Computed values

Within PBEsol on r2SCAN geometries, tin in place of an molybdenum atom in amorphous MoN (mean over sites) (remark: not checked against measurements; a learned potential made the glass; only 2 sites gave a value; sites were chosen for an easy hop of the host's atom) is found to have a Q − Q_self for the vacancy hop, with Mo as the self-diffusing atom (barrier difference less binding) of -1.84 eV.